First-principles data

Formula, Symmetry, Case, Method, Remark, Extinction coefficient at 589 nm
BaSrCd2Bi2H2, P21/m, 2 + 2 superlattice, GGA-PBEsol, doubtful, 1.829
tetragonal TaNbPd, P4/mbm, "(1,1) superlattice", SCAN, doubtful, 3.981